Within r²SCAN+U, Na2CoV2O4F6·2H2O (No. 14) is found to have an electron occupation of the 3d subshell per cobalt atom of 7.1, an occupied Co 3d band centre relative to the VBM of -2.40 eV, an electron occupation of the 3d subshell per vanadium atom of 2.8, an occupied V 3d band centre relative to the VBM of -4.09 eV, an electron occupation of the 2p subshell per oxygen atom of 4.8 and an occupied O 2p band centre relative to the VBM of -3.39 eV.
BaY2Ga6 (No. 191) was studied in DFT (r2SCAN), where its electron occupation of the 4p subshell per gallium atom equals 2.5 and its band center ε_4p − E_F of occupied Ga states equals -2.57 eV.
C8H5Br3FNO (No. 2) was studied in r²SCAN+rVV10, where its electron occupation of the 2p subshell per nitrogen atom equals 3.6, its occupied N 2p band centre relative to the VBM equals -6.23 eV, its electron occupation of the 4p subshell per bromine atom equals 4.9, its occupied Br 4p band centre relative to the VBM equals -2.58 eV, its electron occupation of the 2p subshell per fluorine atom equals 5.2 and its occupied F 2p band centre relative to the VBM equals -6.03 eV.
LuPu2O6 (No. 71) was studied in r²SCAN+U, where its electron occupation of the 5f subshell per plutonium atom equals 4.7, its band center ε_5f − E_F of occupied Pu states equals -1.94 eV, its electron occupation of the 2p subshell per oxygen atom equals 4.7 and its band center ε_2p − E_F of occupied O states equals -3.12 eV.
KCaPS4 (P21/m) was studied in r²SCAN+rVV10, where its electron occupation of the 3p subshell per potassium atom equals 6.0, its occupied K 3p band centre relative to the VBM equals -12.90 eV, its electron occupation of the 3p subshell per phosphorus atom equals 2.8, its electron occupation of the 3p subshell per sulfur atom equals 4.8 and its occupied S 3p band centre relative to the VBM equals -1.96 eV.
Within DFT (r2SCAN), Ta14NbAl (No. 65) is found to have an electron occupation of the 5d subshell per tantalum atom of 4.0, a band center ε_5d − E_F of occupied Ta states of -1.78 eV, an electron occupation of the 4d subshell per niobium atom of 4.4, a band center ε_4d − E_F of occupied Nb states of -1.70 eV, an electron occupation of the 3p subshell per aluminum atom of 2.5 and a band center ε_3p − E_F of occupied Al states of -2.77 eV.
Ba2DyCu4O8 (No. 65) was studied in DFT (r2SCAN), where its electron occupation of the 2p subshell per oxygen atom equals 5.1 and its band center ε_2p − E_F of occupied O states equals -3.18 eV.
Within DFT (r2SCAN), La2YScS4 (P2/m) is found to have an electron occupation of the 5d subshell per lanthanum atom of 2.2, an electron occupation of the 4f subshell per lanthanum atom of 0.2, a band center ε_4f − E_F of occupied La states of -2.44 eV, an electron occupation of the 4d subshell per yttrium atom of 2.1, an electron occupation of the 3d subshell per scandium atom of 1.8 and a band center ε_3d − E_F of occupied Sc states of -3.38 eV.
Hf2Ti3Cu2 (No. 160) was studied in DFT (r2SCAN), where its electron occupation of the 5d subshell per hafnium atom equals 3.2, its band center ε_5d − E_F of occupied Hf states equals -2.01 eV, its electron occupation of the 3d subshell per titanium atom equals 3.0, its band center ε_3d − E_F of occupied Ti states equals -1.43 eV, its electron occupation of the 3d subshell per copper atom equals 9.6 and its band center ε_3d − E_F of occupied Cu states equals -3.54 eV.
Cs2(SH)Cl (No. 129) was studied in r²SCAN+rVV10, where its electron occupation of the 5p subshell per cesium atom equals 6.0, its occupied Cs 5p band centre relative to the VBM equals -7.30 eV, its electron occupation of the 1s subshell per hydrogen atom equals 0.9, its occupied H 1s band centre relative to the VBM equals -7.43 eV, its electron occupation of the 3p subshell per sulfur atom equals 5.0 and its occupied S 3p band centre relative to the VBM equals -0.86 eV.
Within DFT (r2SCAN), RbKNa2Li12Si4O16 (No. 87) is found to have an electron occupation of the 4p subshell per rubidium atom of 5.9, an occupied Rb 4p band centre relative to the VBM of -9.56 eV, an electron occupation of the 3p subshell per potassium atom of 5.9, an occupied K 3p band centre relative to the VBM of -11.64 eV, an electron occupation of the 3p subshell per silicon atom of 0.9 and an occupied Si 3p band centre relative to the VBM of -3.45 eV.
α-NbO(PO4) was studied in DFT (r2SCAN), where its electron occupation of the 4d subshell per niobium atom equals 2.6, its occupied Nb 4d band centre relative to the VBM equals -3.70 eV, its electron occupation of the 3p subshell per phosphorus atom equals 1.0, its occupied P 3p band centre relative to the VBM equals -5.39 eV, its electron occupation of the 2p subshell per oxygen atom equals 4.9 and its occupied O 2p band centre relative to the VBM equals -2.74 eV.
Within DFT (r2SCAN), ScRh6Sb4 (No. 187) is found to have an electron occupation of the 5p subshell per antimony atom of 3.3 and a band center ε_5p − E_F of occupied Sb states of -4.58 eV.
RbFeF4 (No. 123) was studied in r²SCAN+U, where its electron occupation of the 4p subshell per rubidium atom equals 6.0, its occupied Rb 4p band centre relative to the VBM equals -7.90 eV, its electron occupation of the 3d subshell per iron atom equals 5.5, its occupied Fe 3d band centre relative to the VBM equals -5.14 eV, its electron occupation of the 2p subshell per fluorine atom equals 5.7 and its occupied F 2p band centre relative to the VBM equals -2.28 eV.
Tl3CeF7 (No. 8) was studied in DFT (r2SCAN), where its electron occupation of the 4f subshell per cerium atom equals 0.8, its occupied Ce 4f band centre relative to the VBM equals -2.20 eV, its electron occupation of the 2p subshell per fluorine atom equals 5.5 and its occupied F 2p band centre relative to the VBM equals -2.59 eV.
Na2Mn2Fe(PO4)3 (No. 5) was studied in r²SCAN+U, where its electron occupation of the 2p subshell per oxygen atom equals 5.1 and its occupied O 2p band centre relative to the VBM equals -4.46 eV.
Within DFT (r2SCAN), InGaSn (No. 107) is found to have an electron occupation of the 4p subshell per gallium atom of 1.8, a band center ε_4p − E_F of occupied Ga states of -4.02 eV, an electron occupation of the 5s subshell per tin atom of 1.6, a band center ε_5s − E_F of occupied Sn states of -6.47 eV, an electron occupation of the 5p subshell per tin atom of 2.2 and a band center ε_5p − E_F of occupied Sn states of -3.33 eV.
La4Ir2Au (Pnma) was studied in DFT (r2SCAN), where its electron occupation of the 5d subshell per lanthanum atom equals 2.1, its band center ε_5d − E_F of occupied La states equals -2.39 eV, its electron occupation of the 4f subshell per lanthanum atom equals 0.2, its band center ε_4f − E_F of occupied La states equals -2.34 eV, its electron occupation of the 5d subshell per iridium atom equals 8.0 and its band center ε_5d − E_F of occupied Ir states equals -2.75 eV.
Y8InSn5 (No. 82) was studied in DFT (r2SCAN), where its electron occupation of the 5s subshell per tin atom equals 1.4, its band center ε_5s − E_F of occupied Sn states equals -7.10 eV, its electron occupation of the 5p subshell per tin atom equals 3.2 and its band center ε_5p − E_F of occupied Sn states equals -1.69 eV.
Within r²SCAN+rVV10, C17H18ClNO (P-1) is found to have an electron occupation of the 2p subshell per carbon atom of 2.8, an occupied C 2p band centre relative to the VBM of -5.00 eV, an electron occupation of the 1s subshell per hydrogen atom of 0.7, an occupied H 1s band centre relative to the VBM of -5.35 eV, an electron occupation of the 2p subshell per oxygen atom of 4.6 and an occupied O 2p band centre relative to the VBM of -3.21 eV.
Within DFT (r2SCAN), K5SbO4F2 (No. 38) is found to have an electron occupation of the 2p subshell per oxygen atom of 5.2, an occupied O 2p band centre relative to the VBM of -0.90 eV, an electron occupation of the 2p subshell per fluorine atom of 5.8 and an occupied F 2p band centre relative to the VBM of -1.62 eV.
InAs3O9 (Cc) was studied in DFT (r2SCAN), where its electron occupation of the 5s subshell per indium atom equals 0.5, its occupied In 5s band centre relative to the VBM equals -5.56 eV, its electron occupation of the 5p subshell per indium atom equals 0.7, its occupied In 5p band centre relative to the VBM equals -3.81 eV, its electron occupation of the 4s subshell per arsenic atom equals 0.5 and its occupied As 4s band centre relative to the VBM equals -8.75 eV.
C14H8O3 (C2/c) was studied in r²SCAN+rVV10, where its electron occupation of the 2p subshell per carbon atom equals 2.7, its occupied C 2p band centre relative to the VBM equals -4.91 eV, its electron occupation of the 1s subshell per hydrogen atom equals 0.7, its occupied H 1s band centre relative to the VBM equals -5.41 eV, its electron occupation of the 2p subshell per oxygen atom equals 4.4 and its occupied O 2p band centre relative to the VBM equals -3.89 eV.
K2NiWO2(PO4)2 (P41212) was studied in r²SCAN+U, where its electron occupation of the 3p subshell per phosphorus atom equals 1.0, its occupied P 3p band centre relative to the VBM equals -5.08 eV, its electron occupation of the 2p subshell per oxygen atom equals 5.0 and its occupied O 2p band centre relative to the VBM equals -2.86 eV.
K3La3CeS8 (No. 166) was studied in r²SCAN+rVV10, where its electron occupation of the 3p subshell per potassium atom equals 6.0, its occupied K 3p band centre relative to the VBM equals -12.29 eV, its electron occupation of the 5d subshell per lanthanum atom equals 1.7, its electron occupation of the 4f subshell per lanthanum atom equals 0.2, its occupied La 4f band centre relative to the VBM equals -0.50 eV and its electron occupation of the 5d subshell per cerium atom equals 2.1.
KSrCrO4 (No. 62) was studied in r²SCAN+U, where its electron occupation of the 3p subshell per potassium atom equals 6.0, its occupied K 3p band centre relative to the VBM equals -13.83 eV, its electron occupation of the 3d subshell per chromium atom equals 4.0, its occupied Cr 3d band centre relative to the VBM equals -5.24 eV, its electron occupation of the 2p subshell per oxygen atom equals 4.9 and its occupied O 2p band centre relative to the VBM equals -4.17 eV.
MoO2Te (No. 2) was studied in r²SCAN+U, where its electron occupation of the 4d subshell per molybdenum atom equals 4.0, its band center ε_4d − E_F of occupied Mo states equals -4.20 eV, its electron occupation of the 2p subshell per oxygen atom equals 4.9, its band center ε_2p − E_F of occupied O states equals -5.54 eV, its electron occupation of the 5s subshell per tellurium atom equals 1.9 and its band center ε_5s − E_F of occupied Te states equals -11.25 eV.
TlSrYCl6 (No. 163) was studied in r²SCAN+rVV10, where its electron occupation of the 6s subshell per thallium atom equals 2.0, its occupied Tl 6s band centre relative to the VBM equals -2.74 eV, its electron occupation of the 6p subshell per thallium atom equals 0.7, its electron occupation of the 4d subshell per yttrium atom equals 1.6, its electron occupation of the 3p subshell per chlorine atom equals 5.6 and its occupied Cl 3p band centre relative to the VBM equals -1.87 eV.
Within DFT (r2SCAN), CaAlCmO4 (No. 107) is found to have an electron occupation of the 2p subshell per oxygen atom of 5.1 and an occupied O 2p band centre relative to the VBM of -2.61 eV.
tundrite Na2Ce2TiSiO6(CO3)2 was studied in r²SCAN+U, where its electron occupation of the 5d subshell per cerium atom equals 1.1, its occupied Ce 5d band centre relative to the VBM equals -5.26 eV, its electron occupation of the 4f subshell per cerium atom equals 1.2, its occupied Ce 4f band centre relative to the VBM equals -0.27 eV, its electron occupation of the 3d subshell per titanium atom equals 1.9 and its occupied Ti 3d band centre relative to the VBM equals -5.26 eV.
CuAu4Sn (No. 47) was studied in DFT (r2SCAN), where its electron occupation of the 3d subshell per copper atom equals 9.8, its band center ε_3d − E_F of occupied Cu states equals -2.40 eV, its electron occupation of the 5d subshell per gold atom equals 9.7, its band center ε_5d − E_F of occupied Au states equals -4.45 eV, its electron occupation of the 5s subshell per tin atom equals 1.7 and its band center ε_5s − E_F of occupied Sn states equals -6.77 eV.
Within DFT (r2SCAN), Ti4In5Al2 (No. 10) is found to have an electron occupation of the 3d subshell per titanium atom of 3.0, a band center ε_3d − E_F of occupied Ti states of -1.48 eV, an electron occupation of the 5s subshell per indium atom of 1.1, a band center ε_5s − E_F of occupied In states of -6.11 eV, an electron occupation of the 5p subshell per indium atom of 2.2 and a band center ε_5p − E_F of occupied In states of -3.32 eV.